DFT results

Calculations on an O atom (bonded to 1 In and 2 Ga; 2.73 Å from the defect) at an O vacancy holding two H (charge 0; as two H on metals; the missing O was bonded to 2 In and 2 Zn; nearest metals In at 2.0 Å, Zn at 2.2 Å, In at 2.3 Å, Zn at 2.5 Å and Zn at 3.5 Å) in reduced-density amorphous InGaZnO4 (ρ = 5.53 g cm⁻³) with r²SCAN (remark: such values missed their lab check; a learned potential made the glass) yield an oxygen-17 quadrupolar coupling C_Q of 5.46 MHz and an asymmetry parameter of the nuclear quadrupole interaction of 0.52.